Computed values

Crystal & Space group & Case & experiment & Functional & Remark & Surface energy [J/m^2] \\
\hline
TlVC2 & R3m & (11-20) surface, 7.0 Å film & - & DFT (LDA) & - & -0.09 \\
stishovite (SiO2) & P42/mnm & (001) surface, 8.1 Å film & SiO2 (phase not stated): mean surface energy 0.307 J/m² (silica) & DFT-r2SCAN & doubtful: it includes the strain energy of another functional's geometry & 2.80 \\
Pb2O3 (dilead trioxide) & P21/c, #14 & (010) facet, thickness t = 11.5 Å & - & DFT-r2SCAN & doubtful: it includes the strain energy of another functional's geometry & 0.78 \\
TiTaSi4 & Amm2, #38 & (010) facet, thickness t = 7.1 Å & - & AM05 & doubtful: it includes the strain energy of another functional's geometry & 2.10 \\
Ni2AuSn & Cmcm, #63 & (001) facet, thickness t = 6.4 Å & - & MACE-MPA-0 (machine-learned potential) & - & 1.03 \\
Fe3PtPd2 & P4/mmm, #123 & (110) facet, thickness t = 5.8 Å & - & EAM (force field) & - & 2.02 \\
body-centered cubic molybdenum & - & (001) facet, thickness t = 11.0 Å & Mo (bcc, Im-3m): mean surface energy 2.2 J/m² & r2SCAN+rVV10 & doubtful: it includes the strain energy of another functional's geometry & 3.89 \\
α-dilanthanum trisulfide & - & (010) facet, thickness t = 6.1 Å & - & DFT (LDA) & - & 1.00 \\